Computed values

formula & case & functional & remark & result \\
\hline
two-atom system of uncharged Ga and Br in free space & lowest electronic state found, head-on collision, by centre-of-mass energy & scalar-relativistic r²SCAN & not checked against measurements & distance of closest approach at 1000 eV 0.595 Å; distance of closest approach at 3000 eV 0.4141 Å \\
SiO$_2$/4H-SiC (polar faces, model 2) & C atom (bonded to 3 Si at 1.99 to 2.00 Å; 0.0 Å from the defect's centre; 0.4 Å into the amorphous SiO2 from the interface at the Si face (0001) of 4H-SiC) at a C dangling bond (backed by three Si, a C adatom over a second-layer C) (charge 0; spin moment 1 μB; 0.4 Å into the amorphous SiO2 from the interface at the Si face (0001) of 4H-SiC) in a stack & r²SCAN ΔSCF on HSE06 geometries & atoms' shifts narrowly missed their lab check; one small model of the interface; the mean of any spin-split line; includes this model's interface dipole & C 1s CLS vs. the mean BE inside defect-free 4H-SiC 0.47 eV \\
β-Si$_3$N$_4$ & carbon incorporated on the silicon sublattice neighboring the nitrogen vacancy, charge -1, on the N site with 3 Si at 1.73 to 1.74 Å & r2SCAN meta-GGA & such values missed their lab check; the frozen core may make Si's shifts 10 to 20% too large & Si 2p E$_B$(defective) − E$_B$(pristine) in the initial-state picture for an atom 4.4 Å from the defect centre -0.66 eV; Si 2p E$_B$(defective) − E$_B$(pristine) in the initial-state picture for an atom 5.1 Å from the defect centre -0.59 eV \\
monoclinic HfO$_2$ & nitrogen incorporated on the oxygen sublattice, charge 0, spin 1/2, on the O site with 3 Hf at a mean 2.08 Å, about C1 symmetry, nucleus: O with 4 Hf at 2.14 to 2.26 Å, 2.95 Å from the atom with the most spin & HSE06 hybrid DFT & this charge is never the stable one & ¹⁷O Fermi contact term -5.27 MHz; anisotropic part b of the ¹⁷O hyperfine interaction (A∥ = a$_{iso}$ + 2b) -2.54 MHz; ¹⁷O quadrupolar coupling constant C$_Q$ -0.69 MHz; η$_Q$ 0.40; net spin within the atom's Voronoi cell 0.015 electrons; PAW-sphere s spin population of the atom 0.001 electrons \\
gaseous TeO2Cl2⁻ & doublet, anion of: dichlorodioxotellurium & ωB97X-D3(BJ) & - & O–Te–O angle 106 degrees \\
Cu(111): cyclo[C(O)CH$_2$CH$_2$CHCHCH$_2$CH$_2$CH]* → cyclo[C(O)CH$_2$CHCHCHCH$_2$CH$_2$CH]* + H* & - & RPBE//rev-vdW-DF2 & not checked against measurements & surface reaction energy ΔE, each adsorbate in its own cell 0.80 eV \\
oxygen interstitial (O_i) in amorphous In-Ga oxide with In:Ga = 1:2 & at a site where it rests at charge 0 as a peroxide ion, with O bonded to Ga at 1.97 Å, Ga at 1.99 Å, and O bonded to Ga at 2.13 Å, In at 2.23 Å, Fermi level at the conduction band minimum, against ½O2 & r2SCAN meta-GGA & a learned potential made the glass; not checked against measurements, and a related check on crystals missed; one site in one model & ΔE$_f$ (charge 0) 1.04 eV; ΔE$_f$ (charge -2) -0.72 eV \\
amorphous InGaZnO4 (cooled at 3 K/ps) & Zn atom (bonded to 4 O; 2.67 Å from the defect) at an O vacancy holding one H (charge +1; as H on metal; the missing O was bonded to 2 Ga and 1 Zn; nearest metals Ga at 1.8 Å, Ga at 2.0 Å, Zn at 2.7 Å, Zn at 2.9 Å and Zn at 3.2 Å) & r2SCAN meta-GGA & not checked against measurements; a learned potential made the glass; without the cell's charged background, about 0.2 eV higher per unit of positive charge; with the core hole its sign may differ & initial-state ΔBE(Zn 1s) vs. the Zn mean in the defect-free film -0.12 eV; Zn 1s binding energy shift in the initial-state approximation, relative to the same atom without the defect 0.26 eV \\
iron-doped HfO$_2$ in the polar Pca2_1 phase, Fe on 6.25% of cation sites with compensating V_O on 1.56% of O sites & stress-free, one quasi-random Hf30Fe2O63 cell, lowest unconstrained path found for polarization reversal in 32 formula units & HSE06 on r²SCAN+rVV10 geometries & not checked against measurements & energy barrier to polarisation reversal, ΔE$_b$ 56.3 meV per formula unit \\
Sn(NMe2)4 adsorbed on α-cristobalite SiO2(101) with 2.4 OSiMe3 and 2.4 OH per nm² & coverage 0.61 per nm², intact & rev-vdW-DF2//r²SCAN+rVV10 & not checked against measurements; one of several forms of this termination; at best metastable, as a reacted form is lower in r2SCAN+rVV10 & energy of adsorption, negative when adsorption is favorable -0.67 eV \\
solid Al2(C12H22N2Si2)(Me)4 (C12H22N2Si2 has SMILES C[Si](C)(C)[N-]c1ccccc1[N-][Si](C)(C)C) & molecular crystal, space group P2/c, 2 formula units per primitive cell & rev-vdW-DF2 & - & mean distance between bonded aluminum and carbon atoms 1.975 Å; mean distance between bonded aluminum and nitrogen atoms 2.015 Å; shortest intermolecular d(H···H) 2.26 Å; intermolecular d$_{min}$(C···H) 2.90 Å; intermolecular d$_{min}$(Si···H) 3.49 Å \\
the third transition state in the aqueous cleavage of the Zn-O bond of Zn(OH)(H2O)2-OGa(OH)2(H2O) (a cluster model of an oxide of In, Ga, Zn or Sn, such as IGZO or ITO) by oxalic acid & 3 further explicit waters, etchant at 1 mol/L, a path on which the metal first binds the new group; at this point: H transfer & ωB97M-V/SMD//B3LYP-D4 & a structure keeps a stray imaginary mode & Wiberg bond index of the Zn–O bond to the leaving group 0.13; charge of the central Zn in Knizia's intrinsic atomic orbital scheme 1.57 e; IAO partial charge of the leaving oxygen atom -0.94 e \\